low-density non-crystalline InGaZnO4 (mass density 5.24 g/cm³), Zn atom (bonded to 4 O; 3.86 Å from the defect) at interstitial H (charge +1; as a hydroxyl; nearest metals Zn at 2.4 Å, Zn at 2.5 Å, In at 2.7 Å, Ga at 3.5 Å and In at 3.6 Å)
functional: DFT (r2SCAN)
remark: such values missed their lab check; a learned potential made the glass
⁶⁷Zn C_Q: 32.1 MHz
asymmetry ηQ of the quadrupole coupling tensor: 0.20

α-cristobalite SiO2(101) with 4.9 single silanols per nm², reaction La-O-H* + HfCl4 → La-O-HfCl3* + HCl (next cycle's ligand exchange; following O-H* + LaCp3 → O-La(C5H5)2* + CpH and then O-La(C5H5)2* + H2O → O-La(C5H5)(OH)* + CpH and then O-La(C5H5)(OH)* + H2O → O-La(OH)2* + CpH; the grafted La is bonded to two O and two OH of the surface), 1.63 nm² cell
functional: rev-vdW-DF2//r²SCAN+rVV10
remark: r2SCAN+rVV10 missed its lab check on barriers; a higher saddle may lie on the way; a lower path may exist; other bonds change too; the reference surface relaxed to a lower form
activation barrier relative to the adsorbed state: 1.76 eV
relative energy of the transition state (zero = separated reactants): -0.52 eV
reverse barrier height with respect to the products in their adsorbed state: 0.01 eV
overall barrier height, largest energy difference between any state and a later, higher one, counting desorption: 2.09 eV

clean Si(001)-(2×1) surface, gain peak (mostly the scissor of PH2 bonded to Si) in the infrared difference spectrum (after less before, reacting groups only, field normal to the surface, 20 cm-1 line width) of the step PH3(g) → PH2* + H* (at the two atoms of one dimer (bare Si and bare Ge)), 2.4 nm² surface cell
functional: r²SCAN+rVV10
remark: not checked against measurements; this method's intensities are noisy on Si and Ge, and weak ones by twofold or more; the product may have lower forms
gain in integrated IR intensity per cell, taken as that of one line of matching height: 2.5 km/mol

bare Rh(111), C atom (in C6H18N3Sn; bonded to 3 H and N; one of 6 alike) of reacted Sn(NMe2)4 (split into C6H18N3Sn (on Rh) and C2H6N (on Rh)), coverage 1.01 per nm²
functional: PBEsol ΔSCF on r²SCAN+rVV10 geometries
remark: not checked against measurements; other products may be lower
work-function-corrected C 1s binding energy shift (adsorbate-free surface Φ added) from C bonded to 3 H and N in tetrakis(dimethylamido)tin(IV) vapour: -0.59 eV

bare Ru(0001), reaction Hf(OtBu)4 → Hf(OtBu)3* + OtBu* (Hf(OtBu)4 = tetrakis(tert-butoxo)hafnium) at a full inhibitor layer of trimethoxy(propyl)silane (bound by Si(nPr)(OMe)3 → SiC6H15O3* + ½ H2; 1.9 per nm²), less one molecule per cell,, 1.57 nm² cell
functional: optB88-vdW//r²SCAN+rVV10
remark: not checked against measurements
ΔETS (vs. separated reactants): 0.89 eV
activation energy from the adsorbed state: 2.42 eV
ΔETS = ETS(with inhibitor) − ETS(without inhibitor), best site on each surface: 2.81 eV
ΔE_rxn (separated reactants → adsorbed products): -0.11 eV

amorphous 1:1:2 indium-gallium-zinc oxide, O atom (bonded to 1 Ga and 3 Zn; 3.93 Å from the defect) at an O vacancy (charge 0; the missing O was bonded to 2 In and 2 Zn; nearest metals Zn at 1.7 Å, In at 2.2 Å, In at 2.6 Å, Zn at 3.0 Å and Ga at 3.1 Å)
functional: DFT (r2SCAN)
remark: such values missed their lab check; a learned potential made the glass
¹⁷O quadrupole coupling constant (C_Q): -1.92 MHz
asymmetry ηQ of the quadrupole coupling tensor: 0.67

gas-phase dissociative ionization e⁻ + ZnMe2(OMe2) → ZnMe2⁺ + Me2O + 2 e⁻
functional: PBE0-D3(BJ)//ωB97X-D3(BJ)
remark: not checked against measurements
0 K thermochemical limit for the reaction: 9.02 eV

antimony–thallium neutral-atom pair in isolation, lowest potential curve found, separated-atom asymptote set to zero
functional: scalar-relativistic PBE0
remark: not checked against measurements
interaction energy at a separation of 0.9 Å: 559.7 eV
interaction energy at a separation of 1 Å: 356.0 eV
interaction energy at a separation of 1.1 Å: 226.9 eV

monoclinic hafnium oxide, vanadium atom occupying a Hf lattice site, total magnetic moment 0 μB for q = +1 and 1 μB for q = 0
functional: hybrid DFT (HSE06)
remark: the host also self-traps holes; such barriers missed their lab check, and real ones can be far lower
classical barrier for hole capture at charge state 0 (configuration-coordinate diagram): 0.13 eV
Marcus barrier for hole capture in charge state 0: 0.05 eV

Pd_Mo defect 4.4 Å below the Mo(110) surface
functional: rev-vdW-DF2
remark: this method missed its lab check on pure metals
substitution energy E_sub (Pd on the Mo site, elemental solid reference states): 0.84 eV

amorphous ternary oxide containing indium and gallium in a mole ratio of 1 to 1, Ga atom (bonded to 4 O; 3.73 Å from the defect) at an O vacancy (charge +2; the missing O was bonded to 4 In; nearest metals In at 2.1 Å, In at 2.2 Å, In at 2.5 Å, In at 2.7 Å and Ga at 3.7 Å)
functional: HSE06 on r²SCAN geometries
remark: such values missed their lab check; a learned potential made the glass
gallium-71 quadrupolar coupling C_Q: -7.3 MHz

polar dissociation of an isolated W(CO)5(N2) molecule to W(CO)4(N2)⁻ and CO⁺ by electron impact
functional: PBE0-D3(BJ)//ωB97X-D3(BJ)
remark: not checked against measurements
0 K thermochemical limit for the reaction: 13.86 eV